First-principles data

1. I-42m Cu2CdSnTe4(101) on P63mc ZnO(11-20): r2SCAN+rVV10 with HSE06 band edges ΔE_v (Cu2CdSnTe4 relative to ZnO) 1.47 eV, ΔE_c (Cu2CdSnTe4 relative to ZnO) -0.543 eV
2. tetragonal GeO2(110)/tetragonal CdSnP2(100) junction, fit 3: r2SCAN+rVV10 with HSE06 band edges ΔE_v (GeO2 relative to CdSnP2) -2.39 eV, ΔE_c (GeO2 relative to CdSnP2) 0.156 eV
3. In0.5625Al0.3125Ga0.125P/Ge interface grown on Ge(110): HSE06 + SOC ΔE_v (In0.5625Al0.3125Ga0.125P relative to Ge) -1.16 eV, computed E_g(In0.5625Al0.3125Ga0.125P) 2.11 eV, computed E_g(Ge) 0.716 eV
4. tetragonal BaO2(001)/matlockite-type PbBrF(001) junction: r2SCAN+rVV10 with HSE06 band edges ΔE_v (BaO2 relative to PbBrF) 1.98 eV, ΔE_c (BaO2 relative to PbBrF) 2.58 eV
5. face-centered cubic Pt(100) contact to monoclinic HfO2(111), fit 2: r2SCAN+rVV10 with HSE06 band edges (remark: this method failed a lab check: a barrier's change between two metals on one substrate) n-SBH 2.57 eV, p-SBH 3.09 eV [measured: Pt on HfO2: Schottky barrier for electrons = 3.3 eV (film, from band gap minus valence band offset, XPS), Schottky barrier for holes = 2.8 eV (film, 298 K, insulator valence band top to Pt Fermi level, XPS valence band spectra)]
6. rhombohedral In6WO12(12-3-1) on rhombohedral CaCO3(21-34): r2SCAN+rVV10 interfacial work of separation 1.22 J/m^2, shortest interfacial contact distance 2.12 Å, interface dipole potential 0.411 eV
7. rhombohedral CsICl2(10-11)/tetragonal SnO2(100) junction: r2SCAN+rVV10 with HSE06 band edges ΔE_v (CsICl2 relative to SnO2) 1.92 eV, ΔE_c (CsICl2 relative to SnO2) 2.27 eV
8. Pnma Ca2Sn(101) on Pna21 MgGeN2(120): r2SCAN+rVV10 with HSE06 band edges ΔE_v (Ca2Sn relative to MgGeN2) 2.24 eV, ΔE_c (Ca2Sn relative to MgGeN2) -1.55 eV
9. rhombohedral BaTiO3(11-20)/zircon-type CaCrO4(101) junction: r2SCAN+rVV10 with HSE06 band edges ΔE_v (BaTiO3 relative to CaCrO4) 1.93 eV, ΔE_c (BaTiO3 relative to CaCrO4) 2.03 eV
10. Fd-3m ZnFe2O4(100) on I-42m Cu2CdSiTe4(001): r2SCAN+rVV10 interfacial work of separation 1.07 J/m^2, shortest interfacial contact distance 1.85 Å, interface dipole potential 1.36 eV
11. P63/mmc NbSe2(0001) on I222 Ag2BaSnS4(001): r2SCAN+rVV10 (remark: this method failed a lab check: work of separation) interfacial work of separation 0.317 J/m^2
12. monoclinic MoO2(010) on cubic InSb(100): r2SCAN+rVV10 shortest interfacial contact distance 2.13 Å, interface dipole potential 1.72 eV
13. face-centered cubic Pt(100) on CsCl-type ErMg(100): r2SCAN+rVV10 interfacial work of separation 5.27 J/m^2, shortest interfacial contact distance 2.50 Å, contact potential difference Φ(Pt) − Φ(ErMg) 2.74 eV
14. face-centered cubic Au(111) contact to orthorhombic LiB3O5(100): r2SCAN+rVV10 with HSE06 band edges (remark: this method failed a lab check: a barrier's change between two metals on one substrate) n-SBH 4.18 eV, p-SBH 4.24 eV
15. Ge/SiGe (Ge fraction 0.6875) interface grown on Si0.5Ge0.5(001): HSE06 + SOC ΔE_c (Si0.3125Ge0.6875 relative to Ge) -0.117 eV, ΔE_v (Ge relative to Si0.3125Ge0.6875) 0.327 eV, computed E_g(Ge) 0.681 eV, computed E_g(Si0.3125Ge0.6875) 0.892 eV
16. tetragonal TaO2(100) on rhombohedral MgCN2(11-20), fit 4: r2SCAN+rVV10 shortest interfacial contact distance 1.96 Å, interface dipole potential 2.09 eV
17. tetragonal MnAl(101) on tetragonal ZnCN2(100): r2SCAN+rVV10 (remark: this method failed a lab check: work of separation) interfacial work of separation 0.820 J/m^2
18. R-3m MgAl2Se4(0001) on I-42d CuInS2(101): r2SCAN+rVV10 interfacial work of separation 0.197 J/m^2, shortest interfacial contact distance 3.39 Å, interface dipole potential -0.0909 eV
19. Pm-3m TiIr3(100) on Pnma Sb2S3(100): r2SCAN+rVV10 with HSE06 band edges (remark: this method failed a lab check: a barrier's change between two metals on one substrate) n-SBH 1.35 eV, p-SBH 0.432 eV
20. Zn0.1875Cd0.8125Se/Hg0.4375Cd0.125Mg0.4375S0.75Se0.25 on InP(001): HSE06 + SOC ΔE_c (Hg0.4375Cd0.125Mg0.4375S0.75Se0.25 relative to Zn0.1875Cd0.8125Se) -0.0636 eV, ΔE_v (Zn0.1875Cd0.8125Se relative to Hg0.4375Cd0.125Mg0.4375S0.75Se0.25) 0.435 eV, computed E_g(Zn0.1875Cd0.8125Se) 1.46 eV, computed E_g(Hg0.4375Cd0.125Mg0.4375S0.75Se0.25) 1.83 eV
21. cubic LaRu2(100) on orthorhombic Gd3NbO7(010): r2SCAN+rVV10 shortest interfacial contact distance 2.33 Å, interface dipole potential -0.277 eV
22. a-ZrO2 with a Pt3Cu overlayer: DFT (r2SCAN) (remark: a learned potential made the glass; this method failed a lab check: effective work function on HfO₂) effective work function 4.94 eV
23. tetragonal Sn(110) on hexagonal VB2(10-12), fit 3: r2SCAN+rVV10 interfacial work of separation 2.38 J/m^2, shortest interfacial contact distance 2.60 Å, contact potential difference Φ(Sn) − Φ(VB2) 0.706 eV
24. PbFCl-type LaSF(001) on cuprite Cu2O(110): r2SCAN+rVV10 shortest interfacial contact distance 2.13 Å, interface dipole potential 0.00138 eV